orthorhombic ordered WS1.5Te0.5 (Pmn21)
functional: r²SCAN+D3(BJ)
remark: doubtful
CBM effective mass: 0.49 m₀

monoclinic LaScTa2O8 (P2)
functional: rSCAN
CBM effective mass: 2.36 m₀